orthorhombic AgZn<sub>4</sub> [Immm, No. 71]
functional: PET-OMat-S (machine-learned potential)
remark: without LO-TO splitting
highest optical phonon frequency at Γ: 160 cm⁻¹

tetragonal Y<sub>4</sub>SiSe<sub>3</sub> [I4/mmm, No. 139]
functional: PBEsol
remark: without LO-TO splitting
highest optical phonon frequency at Γ: 321 cm⁻¹

cubic Cs<sub>2</sub>PoAt<sub>6</sub> [Fm-3m, No. 225]
functional: PET-MAD-S 1.6 (machine-learned potential)
remark: without LO-TO splitting
highest optical phonon frequency at Γ: 104 cm⁻¹

monoclinic ordered Mg<sub>0.5</sub>Hg<sub>0.5</sub>O [C2/c, No. 15]
functional: MACE-MPA-0 (machine-learned potential)
remark: without LO-TO splitting
highest optical phonon frequency at Γ: 619 cm⁻¹